DFT results

We ran rev-vdW-DF2//r2SCAN+rVV10 on the reaction GeH3SiH3(g) + H* → GeH3* + SiH4(g) (exchange with a surface group; the molecule's Ge atom gives one of its own H atoms to the leaving group, and takes the surface's) at a surface Si atom on H-passivated Si(110) (1.25 nm² cell) (remark: not checked against measurements) and found that its reactant E_ad (negative for exothermic adsorption) is -0.26 eV, its energy of the separated products relative to the separated reactants is -0.22 eV, its energy of the adsorbed products relative to the separated reactants, prior to desorption is -0.40 eV and its energy required to desorb the gaseous product is 0.18 eV.